Simulation summary

As2Se3 [C2/m] (+1% biaxial strain in the (100) plane) was studied in PBE+D3(BJ), where its distance from Se to its farthest first-shell neighbor equals 3.012 Å and its ε⊥ (normal to the (100) plane) equals -0.621 %.
HfZrS2Se2 [Cm] (+2.25% uniaxial strain along [001]) was studied in PBE+D3(BJ), where its distance from Se to its farthest first-shell neighbor equals 2.715 Å and its average strain perpendicular to the loading direction equals -0.397 %.
orthorhombic zinc gallium selenide [Ama2] (+1% equibiaxial strain in (001)) was studied in DFT (PBEsol), where its distance from Se to its farthest first-shell neighbor equals 2.488 Å and its ε⊥ (normal to the (001) plane) equals -0.881 %.
Within rev-vdW-DF2, orthorhombic SnGeSe₂ [Pmc2₁] is found to have a distance from Se to its farthest first-shell neighbor of 2.841 Å.